Compound  Space group  Theory  Result
tetragonal Mo₇Zr  P4/mmm  isotropic Eliashberg theory in r²SCAN  isotropic Eliashberg T_c 0.1 K
rhombohedral BiSn₂Te  R3̄m  Meep, on r²SCAN+rVV10  wire-grid PER at 193 nm 18.3 dB; WGP transmittance at 193 nm 28 %